Ru(0001), with a full layer of H in fcc hollows, N atom (bonded to 2 C) of intact adsorbed 1,2,4-triazole, coverage 0.99 per nm² by r2SCAN on r2SCAN+rVV10 geometries (remark: a charge-transfer final state, so the main line may lie higher) → Bader charge of N (with the core hole, counting its charge) -1.16 e, adsorbate's gain of Bader electrons with the core hole (which overstates the charge transfer) 0.59
star-C4 adsorbed on Si-terminated NiSi2(111), star-C4: three bare carbon atoms around a fourth by optB88-vdW//rev-vdW-DF2 (remark: the same calculation in rev-vdW-DF2 missed its lab check; the surface itself rearranges) → formation energy (against CH4(g) and H2(g)) 10.26 eV
cubic Ca5Pd6Ge6 (Im-3m, cubic), r²SCAN geometry by r2SCAN + spin-orbit coupling → product ρλ of resistivity and mean free path (constant mean free path) 21.5 ×10⁻¹⁶ Ω m²
gas-phase reaction Mo(CO)5(N2) → Mo(CO)4(N2) + CO by ωB97M-V//PBE0-D3(BJ) (remark: this method missed its lab check) → bond dissociation enthalpy at 298 K 149.9 kJ/mol, Gibbs energy of reaction at 298 K and 1 bar 101 kJ/mol, Gibbs energy of reaction at 500 K and 1 bar 67 kJ/mol, Gibbs energy of reaction at 700 K and 1 bar 32 kJ/mol
adlayer of NH3 on the Si termination of CoSi2(111), 1.12 nm² of surface per periodic cell by optB88-vdW//rev-vdW-DF2 (remark: not checked against measurements) → mean adsorption energy per adsorbate (negative if bound) (0.9 per nm²) -0.84 eV, mean adsorption energy per adsorbate (negative if bound) (3.6 per nm²) -0.49 eV
(2×1)-reconstructed Si(100) surface with each dimer atom capped by a single H, etch step (*Si)2(*SiH)SiH + HCl(g) → (*Si)(*SiH)SiHCl + *SiH (HCl breaking the Si-Si back bond; biaxially strained by +2%), computational cell spanning 1.23 nm² in the surface plane by rev-vdW-DF2//r2SCAN+rVV10 (remark: r2SCAN+rVV10 missed its lab check on barriers) → activation barrier (from the adsorbed state) 1.15 eV, transition-state energy (relative to the separated reactants) 0.94 eV, reverse barrier 1.23 eV, overall barrier (largest rise from any state to a later one) 1.15 eV
gaseous PH(NH2), name: amidohydridophosphorus by binary-encounter-Bethe (BEB) theory on Hartree-Fock orbitals with an ωB97M-V threshold (remark: not checked against measurements; a structure keeps a stray imaginary mode) → total electron-impact ionization cross section at 8 eV 0.0989 Å², total electron-impact ionization cross section at 10 eV 0.426 Å², total electron-impact ionization cross section at 12 eV 0.869 Å², total electron-impact ionization cross section at 15 eV 1.78 Å², total electron-impact ionization cross section at 20 eV 3.23 Å², total electron-impact ionization cross section at 30 eV 5.21 Å²
cubic indium oxide, H-Zn pair (H_{i}–Zn_{In}), charge 0, C1 symmetry, local vibrational mode: the 2nd highest of 3, a bend or wag of H across its bond to O by RPBE at r2SCAN's lattice → harmonic wavenumber 1121 cm-1
gas-phase reaction In(OtBu)3 → In(OtBu)2 + OtBu by PBE0-D3(BJ) → In-O distance to the leaving ligand in the reactant 1.980 Å, total Wiberg-Mayer bond order to the leaving ligand 0.78, relaxed force constant of the bond that breaks 287 N/m, Bader charge on the leaving ligand in the reactant -0.60 e, electronic dissociation energy to unrelaxed fragments 309 kJ/mol
underdense amorphous InGaZnO4 of density 5.24 g/cm³, O atom (bonded to 2 In and 1 Zn; to 2 In and 2 Zn without the defect; 3.75 Å from the defect) at an O vacancy (charge +2; the missing O was bonded to 2 In and 2 Zn; nearest metals Zn at 2.3 Å, In at 2.5 Å, Zn at 3.1 Å, Ga at 3.3 Å and In at 3.3 Å) by HSE06 on r2SCAN geometries (remark: such values missed their lab check; a learned potential made the glass) → quadrupole coupling C_Q of ¹⁷O 6.00 MHz
bare Si(100), with buckled dimers (p(2×2)) versus methylated amorphous SiO2 (a model of SiOCH), with 2.8 Si-CH3 and 1.4 OH per nm², initial uptake of Ge2H6 with no inhibitor, partial pressure of the precursor: 10 Pa by transition-state theory on optB88-vdW//r2SCAN+rVV10 (no better than guessing on published processes) (remark: r2SCAN+rVV10 missed its lab check on sticking probabilities; first steps on ideal surfaces, not a film's selectivity; one patch of a glass that a learned potential made; the slab may have a lower form; this approach missed its lab check on selectivity) → log10 of the uptake rate on bare Si over that on SiOCH (400 °C) 13.6, log10 of the uptake rate on bare Si over that on SiOCH (500 °C) 11.8
the reaction Ir(CH2CHCH2)2(CH2CCH2)* → Ir(CH2CHCH2)2* + CH2CCH2* on Ir(111) by RPBE//rev-vdW-DF2 (remark: this method puts whole depositions too far uphill) → reaction energy (each species adsorbed separately) -0.45 eV
aqueous cleavage of the Si-O bond of Si(OCH3)2(CH2OC(O)(CH2CH2CH3))-OCH3 by OH⁻, 3 added explicit waters, c(etchant) = 1 mol/L, along the associative path by ωB97M-V/C-PCM//B3LYP-D4 (remark: this method missed its lab check; the change with temperature is unreliable) → log10 of the Eyring rate per bond in s⁻¹ (80 °C, 1 mol/L of etchant) 2.0
ZrO2:Y (Pca2₁, 6.25% cation-site substitution, 1.56% of O sites vacant for charge balance), (111) layer under equibiaxial strain of -3%, one Zr30Y2O63 special quasi-random cell, domain-wall-free switching with interchange of spacer and polar sublayers by PBEsol (remark: the same calculation in r2SCAN+rVV10 missed its lab check; real films switch at far lower fields) → intrinsic coercive field from the path's steepest slope (forward) 10.2 MV/cm, intrinsic coercive field from the path's steepest slope (backward) 6.9 MV/cm
Sb-substituted 3C-SiC (F-43m, 1.56% of the C sublattice, dopant concentration 7.6×10²⁰ cm⁻³), neutral dopants arranged periodically, cell fixed to the undoped r2SCAN cell by r²SCAN (remark: not checked against measurements) → change from spin-orbit coupling in the Fermi level's depth in the band (undoped host with as many electrons in rigid bands) 0.000 eV
the gas-phase dissociative ionization e⁻ + ZnEt(SMe) → Zn(SMe)⁺ + C2H5 + 2 e⁻ by ωB97M-V//ωB97X-D3(BJ) (remark: not checked against measurements) → thermochemical threshold energy at 0 K 10.60 eV